Simulation summary

KBa4Ti5O14F (space group #123) by DFT-r2SCAN => electric field gradient Vzz at K -1.07 ×10²¹ V/m², asymmetry parameter of the electric field gradient at K 0.00, abs(CQ) for K 1.56 MHz, highest-frequency K NQR line 0.779 MHz, electric field gradient Vzz at F 8.11 ×10²¹ V/m², asymmetry parameter of the electric field gradient at F 0.00
Mn3Ni2Pt3 (space group #71) by DFT-r2SCAN => electric field gradient Vzz at Ni -1.52 ×10²¹ V/m², asymmetry parameter of the electric field gradient at Ni 0.55, abs(CQ) for Ni 5.94 MHz, highest-frequency Ni NQR line 3.12 MHz
rubidium orthoarsenate (space group #62) by DFT-r2SCAN => electron effective mass along the c axis 0.44 m0, electron m* (∥ a) 0.46 m0, electron effective mass along b 0.47 m0
Fr2TiS3 (space group #63) by r2SCAN+rVV10 => V/N 32 Å³/atom
TcAlSi (space group P4/nmm) by r2SCAN shifted to the HSE06 gap => refractive index extrapolated to infinite wavelength 3.94, ε_inf 15.5, 589 nm refractive index 4.56, long-wavelength refractive-index anisotropy 0.263, birefringence Δn at 589 nm 0.349, direct absorption onset at α = 1 μm⁻¹ 1.81 eV
Mg13Ag2 (space group #2) by DFT-r2SCAN => E_form 0.0 eV atom⁻¹
ScZrRh (space group #63) by DFT-r2SCAN => plasma frequency ωp 3.96 eV, rms band velocity at the Fermi level 4.10 ×10⁵ m/s, product of electrical resistivity ρ and carrier mean free path λ 14.0 ×10⁻¹⁶ Ω m², min. plasma freq. 2.56 eV, max. plasma freq. 5.01 eV, product of resistivity and electron mean free path along the most favourable axis 9.03 ×10⁻¹⁶ Ω m²
YSc2Rh (space group #62) by DFT-r2SCAN => plasma frequency ωp 1.84 eV, rms band velocity at the Fermi level 1.80 ×10⁵ m/s, product of electrical resistivity ρ and carrier mean free path λ 28.4 ×10⁻¹⁶ Ω m², min. plasma freq. 1.75 eV, max. plasma freq. 1.89 eV, product of resistivity and electron mean free path along the most favourable axis 26.2 ×10⁻¹⁶ Ω m²
CaHAsO4·2H2O (space group #9) by r2SCAN+rVV10 => electric field gradient Vzz at Ca 1.87 ×10²¹ V/m², asymmetry parameter of the electric field gradient at Ca 0.80, abs(CQ) for Ca 1.84 MHz, highest-frequency Ca NQR line 0.368 MHz, electric field gradient Vzz at As 10.0 ×10²¹ V/m², asymmetry parameter of the electric field gradient at As 0.57
Ni2RhGe (space group P21) by DFT-r2SCAN => Ni 3d PDOS at EF (states/eV/Ni atom) 1.09, Rh 4d PDOS at EF (states/eV/Rh atom) 0.81, Ge 4s PDOS at EF (states/eV/Ge atom) 0.025, Ge 4p PDOS at EF (states/eV/Ge atom) 0.19
YAtCl2 (space group #12) by r2SCAN+rVV10 => theoretical electronic band gap 3.2 eV
YPt2In3 (space group P6/mmm) by DFT-r2SCAN => C11 144 GPa, C12 76.0 GPa, C13 94.6 GPa, C33 228 GPa, C44 53.0 GPa
Sr2Hf3O8 (space group #12) by DFT-r2SCAN => C44 63.3 GPa, C55 57.8 GPa, C66 29.1 GPa, C15 -5.2 GPa, C25 -4.3 GPa, C35 -25.2 GPa
Au4Sn3 (space group I-43d) by DFT-r2SCAN => reflectance at 450 nm 80 %, reflectance at 550 nm 82 %, reflectance at 633 nm 81 %, reflectance at 650 nm 81 %
HfIrPd2 (space group #123) by DFT-r2SCAN => abs(CQ) for Pd 87.2 MHz, highest-frequency Pd NQR line 26.1 MHz
Ba3Au4In4 (space group I-43m) by DFT-r2SCAN => electric field gradient Vzz at Ba -12.5 ×10²¹ V/m², asymmetry parameter of the electric field gradient at Ba 0.00, abs(CQ) for Ba 71.3 MHz, highest-frequency Ba NQR line 35.6 MHz, electric field gradient Vzz at In -0.10 ×10²¹ V/m², asymmetry parameter of the electric field gradient at In 0.00